First-principles data

formula; method; remark; result
bilayer As2S3; r2SCAN+rVV10; -; "layer-breathing force constant per unit area (Kz) 56.5 GPa/nm; ks 15.7 GPa/nm; interlayer gap between outermost atomic planes 2.13 Å"
bilayer KC3H3O3; r2SCAN+rVV10; this method failed a lab check: normal stiffness; layer-breathing force constant per unit area (Kz) 30.6 GPa/nm
double-layer Sb; r2SCAN+rVV10; this method failed a lab check: normal stiffness; layer-breathing force constant per unit area (Kz) 74.5 GPa/nm
bilayer Mg(OH)2; r2SCAN+rVV10; this method failed a lab check: normal stiffness; layer-breathing force constant per unit area (Kz) 172 GPa/nm
bilayer HfGeTe; r2SCAN+rVV10; -; "layer-breathing force constant per unit area (Kz) 35.7 GPa/nm; ks 35.2 GPa/nm; interlayer gap between outermost atomic planes 3.03 Å"
bilayer HfNBr (group 59); r2SCAN+rVV10; this method failed a lab check: normal stiffness; layer-breathing force constant per unit area (Kz) 37.3 GPa/nm
bilayer TaNiTe5; r2SCAN+rVV10; -; "layer-breathing force constant per unit area (Kz) 58.1 GPa/nm; ks 11.7 GPa/nm; interlayer gap between outermost atomic planes 2.26 Å"
bilayer NaI(H2O)2; r2SCAN+rVV10; this method failed a lab check: normal stiffness; layer-breathing force constant per unit area (Kz) 54.5 GPa/nm